compound	space group	system	functional	remark	result
trinickel silicide	Pm-3m	zinc substitutional on silicon (Zn_Si)	optB86b-vdW on r2SCAN geometries	not checked against measurements	solution energy (against bulk Zn and bulk Si) 1.29 eV
added Li atom in a-Ta39Al14N47	-	relaxed from the largest voids, site-averaged	RPBE on r2SCAN geometries	not checked against measurements; a learned potential made the glass	solution energy (against bulk Li) -0.15 eV
added Sc atom in a-Si2N2O	-	net charge +3, Fermi energy at midgap, cell average over ground-state sites	PBEsol on r2SCAN geometries	not checked against measurements; a learned potential made the glass; the guest binds to a flaw of the glass in some cells	solution energy (against bulk Sc) 0.43 eV; solution energy (against a free Sc atom) -4.10 eV
AlIr	Pm-3m	zinc substitutional on iridium (Zn_Ir)	DFT-r2SCAN	not checked against measurements; the ideal crystal is unstable in this method	solution energy (against bulk Zn and bulk Ir) 2.01 eV
added Ti atom in a-Ni60Nb40	-	relaxed from the largest voids, site-averaged	DFT-r2SCAN	not checked against measurements; a learned potential made the glass	solution energy (against bulk Ti) 0.04 eV; solution energy at the easiest hop's saddle (against bulk Ti) 1.36 eV
N6Ta5	P6_3/mcm	manganese substitutional on nitrogen (Mn_N)	PBEsol on r2SCAN geometries	not checked against measurements; a structure wasn't relaxed in its final electronic state; the lone guest isn't fully relaxed	solution energy (against bulk Mn and N2) 4.00 eV
zirconium boride	P6/mmm	interstitial chromium (Cr_i)	DFT-r2SCAN	not checked against measurements; may not be converged with the cell's size; it pushes an atom of B off its site	solution energy (against bulk Cr) 9.31 eV
one W interstitial in hydrogenated amorphous silicon carbide, a-SiC:H, at 42% H	-	net charge +2, Fermi energy at midgap, cell average over ground-state sites	HSE06 on r2SCAN geometries	not checked against measurements; the glass is a bond-switching model	solution energy (against a free W atom) -1.81 eV
Ni2Al3	P-3m1	Fe on Al's site, the lowest of the inequivalent sites	RPBE on r2SCAN geometries	not checked against measurements	solution energy (against bulk Fe and bulk Al) 1.64 eV
interstitial W atom in hydrogenated amorphous silicon containing 10 at.% hydrogen	-	net charge +1, Fermi energy at midgap, cell average over ground-state sites	PBEsol on r2SCAN geometries	not checked against measurements; a learned potential made the glass; charge or spin leaves the guest in some cells	solution energy (against bulk W) 0.13 eV; solution energy (against a free W atom) -9.01 eV
added Re atom in a-Ti47N33O20	-	relaxed from the largest voids, site-averaged	DFT-r2SCAN	not checked against measurements; a learned potential made the glass	solution energy (against bulk Re) 2.05 eV
hafnium monocarbide	Fm-3m	sodium substitutional on hafnium (Na_Hf), chemical potentials bounded by the elemental phases or spontaneous vacancy formation, competing compounds not considered	RPBE on r2SCAN geometries	not checked against measurements	solution energy (Hf-rich, Na from bulk Na) 6.24 eV; solution energy (C-rich, Na from bulk Na) 5.12 eV
N3Ta4	I4/mmm	scandium substitutional on tantalum (Sc_Ta), rocksalt superstructure with ordered vacancies, minimum over the inequivalent sites	RPBE on r2SCAN geometries	not checked against measurements	solution energy (against bulk Sc and bulk Ta) -1.84 eV
cobalt metal	Fm-3m	P at a vacancy trap site, ferromagnetic state, P–Co coordination number 12, including the cost of creating the vacancy, P from gaseous P2	r2SCAN on rescaled RPBE geometries	not checked against measurements; this functional tends to overestimate metals' moments	solution energy (without zero-point energy) -1.08 eV; solution energy (with zero-point energy from RPBE) -1.07 eV
added Ir atom in a-Ta2O5	-	q = 0, average of the lowest-energy sites of the cells	r2SCAN+rVV10 on r2SCAN geometries	not checked against measurements; a learned potential made the glass	solution energy (against bulk Ir) 3.37 eV; solution energy (against a free Ir atom) -4.21 eV
titanium silicocarbide	P6_3/mmc	gallium substitutional on titanium (Ga_Ti), lowest-energy inequivalent site	DFT-r2SCAN	not checked against measurements	solution energy (against bulk Ga and bulk Ti) 3.87 eV
dinickel silicide	Pnma	magnesium substitutional on silicon (Mg_Si), chemical potentials bounded by the elemental phases or spontaneous vacancy formation, competing compounds not considered	RPBE on r2SCAN geometries	not checked against measurements	solution energy (Ni-rich, Mg from bulk Mg) -0.54 eV; solution energy (Si-rich, Mg from bulk Mg) 1.00 eV
tungsten silicide	I4/mmm	interstitial rhodium (Rh_i)	DFT-r2SCAN	not checked against measurements; may not be converged with the cell's size	solution energy (against bulk Rh) 3.89 eV
Mo3Al	Pm-3n	Au on Al's site	RPBE on r2SCAN geometries	not checked against measurements	solution energy (against bulk Au and bulk Al) 1.63 eV
added Ta atom in a-Si3N4	-	net charge +1, Fermi energy at midgap, cell average over ground-state sites	DFT-r2SCAN	not checked against measurements; a learned potential made the glass; the guest binds to a flaw of the glass in some cells	solution energy (against bulk Ta) 1.40 eV; solution energy (against a free Ta atom) -6.52 eV
ZrN	Fm-3m	interstitial O, most stable site, O next to 4 Zr and 4 N, O taken from H2O with release of H2	r2SCAN+rVV10 on rescaled r2SCAN geometries	not checked against measurements	solution energy (without zero-point energy) 1.59 eV; solution energy (with zero-point energy from r2SCAN) 1.41 eV
dipalladium silicide	P-62m	interstitial niobium (Nb_i)	PBEsol on r2SCAN geometries	not checked against measurements; a lower, disordered structure isn't counted	solution energy (against bulk Nb) 1.51 eV
an extra Sn atom in amorphous Zr2Al2O7	-	charge +3, Fermi level at mid-gap, mean over cells' lowest sites	DD-PBE0 on r2SCAN geometries	not checked against measurements; a learned potential made the glass	solution energy (against a free Sn atom) -1.46 eV
an extra La atom in amorphous WO3	-	charge +3, Fermi level at mid-gap, mean over cells' lowest sites	PBEsol on r2SCAN geometries	not checked against measurements; a learned potential made the glass; the glass settled further in some cells	solution energy (against bulk La) -10.23 eV; solution energy (against a free La atom) -14.98 eV
vanadium aluminium carbide	P6_3/mmc	silver substitutional on aluminum (Ag_Al)	PBEsol on r2SCAN geometries	not checked against measurements	solution energy (against bulk Ag and bulk Al) 1.16 eV
niobium mononitride	P-6m2	zinc substitutional on niobium (Zn_Nb), chemical potentials bounded by the elemental phases or spontaneous vacancy formation, competing compounds not considered	DFT-r2SCAN	not checked against measurements	solution energy (Nb-rich, Zn from bulk Zn) 4.18 eV; solution energy (N-rich, Zn from bulk Zn) 1.52 eV
Ca_i in a-SiOCN:H (11% H)	-	q = 0, average of the lowest-energy sites of the cells	r2SCAN+rVV10 on r2SCAN geometries	not checked against measurements; the glass is a bond-switching model	solution energy (against bulk Ca) -1.87 eV; solution energy (against a free Ca atom) -4.11 eV
niobium trialuminide	I4/mmm	vanadium substitutional on niobium, chemical potentials bounded by the elemental phases or spontaneous vacancy formation, competing compounds not considered	RPBE on r2SCAN geometries	not checked against measurements	solution energy (Nb-rich, V from bulk V) 0.64 eV; solution energy (Al-rich, V from bulk V) -1.03 eV
MoSi2	I4/mmm	interstitial F, most stable site, F next to 1 Si and 1 Mo, F taken from HF with release of H2	DFT-r2SCAN	not checked against measurements	solution energy (without zero-point energy) 5.16 eV; solution energy (with zero-point energy) 5.12 eV
added Ti atom in a-Si4O5N2	-	net charge +1, Fermi energy at midgap, cell average over ground-state sites	HSE06 on r2SCAN geometries	not checked against measurements; a learned potential made the glass	solution energy (against a free Ti atom) -3.92 eV
added Ru atom in a-GeSe	-	q = 0, average of the lowest-energy sites of the cells	PBEsol on r2SCAN geometries	not checked against measurements; a learned potential made the glass	solution energy (against bulk Ru) -0.46 eV; solution energy (against a free Ru atom) -8.23 eV
TiTaN2	I41/amd	Ag on Ta's site, an ordered alloy	RPBE on r2SCAN geometries	not checked against measurements	solution energy (against bulk Ag and bulk Ta) 4.11 eV